The (100) surface of Ag16Sn7WTe8S16 [Fmm2] was studied in r2SCAN+rVV10, where its E_surf equals 0.56 J m-2. The (010) surface of Ba2SiTe4 [P21/m] was studied in r2SCAN+rVV10, where its E_surf equals 0.36 J m-2. Within r2SCAN+rVV10, the (-111) triclinic Ag8 Hg3 Se16 Sn4 W1 surface [P1, #1] is found to have an E_surf of 0.26 J m-2. The (100) facet of orthorhombic Ga2AlN3 (gallium aluminum nitride) [Imm2, #44] was studied in DFT-PBEsol, where its E_surf equals 2.11 J m-2.